Ti3Nb2Al2C3 (R-3m), neutral C interstitial, 40-atom cell | r2SCAN+D3(BJ) | electronic density of states near the Fermi level (within about 0.4 eV): 0.358 states/eV per atom
monoclinic BaSr₃Zr₄O₁₂ (Pm, #6), neutral strontium vacancy (site 1 of 3), 40 atoms/cell | GAM | total spin moment m_s of the cell: 2 μ_B | maximum site-projected spin moment: 0.169 μ_B
SrCuSi3 (I4mm) | optB88-vdW | electronic density of states near the Fermi level (within about 0.4 eV): 0.228 states/eV per atom
monoclinic CaHgAs (C2/m, #12) | GGA-PBEsol | volume per atom: 24.9 A^3/atom